[LAK] rhombohedral Sn₂SSe (space group R3̄m, no. 166) (remark: doubtful: it includes the strain energy of another functional's geometry): energy of formation = -0.3 eV per atom
[GGA-PBE] tetragonal MoFePt₂ intermetallic (space group P4/mmm, no. 123) (remark: doubtful: it includes the strain energy of another functional's geometry): energy of formation = -0.3 eV per atom
[r2SCAN+rVV10] YCI (space group C2/m): energy of formation = -1.2 eV per atom
[LDA] YVO4 (space group I41/amd): energy of formation = -3.3 eV per atom
[MACE-MPA-0 (machine-learned potential)] triclinic hafnium zirconium oxide (Hf₃ZrO₈) (space group P1, no. 1): energy of formation = -3.7 eV per atom
[GGA-PBEsol] orthorhombic SnSi₂Ge₃ (space group Imm2, no. 44): energy of formation = 0.0 eV per atom
[GGA-PBEsol] trigonal Cd₆SSe₃Te₂ (space group P3m1, no. 156): energy of formation = -0.5 eV per atom
[PW91] tantalum chromium telluride (Ta₃CrTe₈), free-standing 2D crystal (remark: not the ground state; doubtful: it includes the strain energy of another functional's geometry): energy of formation = -0.3 eV per atom
[PET-MAD-S 1.6 (machine-learned potential)] trigonal HfZrTi₂W₈ intermetallic (space group P3m1, no. 156): energy of formation = 0.0 eV per atom
[PW91] trigonal AlGa₂P₂As (space group P3m1, no. 156) (remark: doubtful: it includes the strain energy of another functional's geometry): energy of formation = -0.5 eV per atom
[GGA-PBEsol] CeZr3O8 (space group Pm-3m): energy of formation = -3.4 eV per atom
[WC] orthorhombic CuSrO₂ (remark: doubtful: it includes the strain energy of another functional's geometry): energy of formation = -1.9 eV per atom
[PET-OMat-S (machine-learned potential)] TiPdAlAs (space group Pmn21): energy of formation = -0.5 eV per atom
[LDA] monoclinic Ag₄AuBi intermetallic (space group C2, no. 5): energy of formation = 0.1 eV per atom
[PET-OMAD-S (machine-learned potential)] monoclinic SnPb₄MgSe₄S₂ (space group P2/m, no. 10): energy of formation = -0.6 eV per atom
[SevenNet-l3i5 (machine-learned potential)] AlSb (space group F-43m): energy of formation = -0.2 eV per atom [lab value: formation enthalpy = -50.2 kJ/mol]
[GGA-PBE] monoclinic SnSi₇Ge₃C₅ (space group Cm, no. 8): energy of formation = 0.5 eV per atom
[SevenNet-l3i5+D3(BJ) (machine-learned potential)] monoclinic sodium silver chloride (Na₃Ag₂Cl₅) (space group C2/m, no. 12): energy of formation = -1.4 eV per atom
[r2SCAN+rVV10] orthorhombic tantalum niobium germanide (TaNb₂Ge₆) (space group C222, no. 21) (remark: doubtful: it includes the strain energy of another functional's geometry): energy of formation = -0.3 eV per atom
[GGA-PBEsol] tetragonal HfTi₃ intermetallic (space group P4/mmm, no. 123) (remark: doubtful: it includes the strain energy of another functional's geometry): energy of formation = 0.1 eV per atom
[r2SCAN+rVV10+SOC] PbSnSe2Te (space group R3m) (remark: doubtful: it includes the strain energy of another functional's geometry): energy of formation = -0.3 eV per atom
[LDA] Bi4S3Te3 (space group C2/m) (remark: doubtful: it includes the strain energy of another functional's geometry): energy of formation = -0.3 eV per atom
[GGA-PBE] C40 NbSi2 (space group P6222) (remark: doubtful: it includes the strain energy of another functional's geometry): energy of formation = -0.5 eV per atom [lab value: formation enthalpy = -138.2 kJ/mol]
[SCAN] As2Se3 (space group C2/m), sheet, 1 layer (remark: doubtful: it includes the strain energy of another functional's geometry): energy of formation = -0.1 eV per atom